First-principles data

Crystal, Symmetry, Theory, Remark, Enthalpy of mixing ΔH_mix with respect to pure Fm-3m aluminum and Fm-3m gallium [meV atom⁻¹]
tetragonal AlGa, P4/mmm, rSCAN, doubtful: it includes the strain energy of another functional's geometry, 38.64